Computed values

ordered BaRu2As1.5P0.5 in Amm2, no. 38 | SevenNet-l3i5 (machine-learned potential) | lowest Γ-point phonon frequency excluding acoustic modes (imaginary reported as negative) 64.11 cm-1
C14H18Au2Cl4N2 in C2/m, +1.5% biaxial strain in the (001) plane | HSE06+D3 | longest Cl–X distance (X = first-shell neighbor) 2.730 Å | out-of-plane strain normal to (001) -0.540 %
Rb3Cl2Br in P-3m1, no. 164 | GW (G0W0@PBE) | theoretical band gap 7.23 eV
MgNa2SnS4 (magnesium sodium tin sulfide) in I-4, no. 82 | DSH | theoretical band gap 4.48 eV
MnCdAl2 in I4/mmm, on the lattice of MnGaAl2 | LDA | orbital moment m_orb of the most strongly magnetic element 0.041 μB
Ca2SnSe4 (calcium tin selenide) in Cmmm, no. 65 | PBEsol | theoretical band gap 0.34 eV
SrNiO3 in Pm-3m | HSE12s | theoretical band gap 0.00 eV
intermetallic AgAu3In in C2/c, no. 15 | HSE06 | electronic DOS in a window of about ±0.2 eV centered on the Fermi energy 0.251 states/eV per atom
RuCo2GeSi2 in Amm2, no. 38, uniaxially strained by +1% along [001] | SevenNet-0 (machine-learned potential) | energy difference ΔE with respect to the unstrained lattice 0.408 meV per atom | σ_uniaxial (tensile > 0) 1.106 GPa
Al6As5Sb in Pm, no. 6 | CAM-B3LYP | energy at which optical absorption first reaches 10 per micrometre 5.930 eV | optical reflectance for 589 nm light 18.02 % | RI at 589 nm 2.475 | extinction coefficient at 589 nm 0.000 | RI at 193 nm 4.159 | extinction coefficient at 193 nm 0.664
AuCoS2 (gold cobalt sulfide) in P63/mmc, no. 194 | r2SCAN | volume 16.8 Å³ per atom
FeMoSe4 in P2/c | BEEF-vdW | electronic DOS in a window of about ±0.4 eV centered on the Fermi energy 0.666 states/eV per atom
Mn2Co3Pt4Ni3 in P2/m, +4.5% biaxial strain in the (001) plane | MACE-MPA-0 (machine-learned potential) | energy difference ΔE with respect to the unstrained lattice 26.71 meV per atom | mean in-plane stress σ_∥ (positive = tensile) 5.555 GPa
Ta3WAl12 in Immm, +3% biaxial strain in the (001) plane | SevenNet-l3i5 (machine-learned potential) | energy difference ΔE with respect to the unstrained lattice 18.47 meV per atom | mean in-plane stress σ_∥ (positive = tensile) 6.145 GPa
GeCl3 in R-3, no. 148, at a pressure of 2 GPa | r²SCAN+D3(BJ) | volume 25.8 Å³ per atom
intermetallic MoPd4 in R-3m, no. 166 | WC | electronic DOS in a window of about ±0.2 eV centered on the Fermi energy 1.218 states/eV per atom